Simulation summary

LDA predicts that FeRhTaTi (F$\bar{4}$3m, No. 216) has a net magnetic moment μ of 0.20 Bohr magnetons per atom.

mBJ gives Ge$_2$O$_8$TiZr (I$\bar{4}$, No. 82) (ε$_{biax}$ = +1.2% in the (001) plane) (remark: doubtful) an electron effective mass m* of 4.79 m0.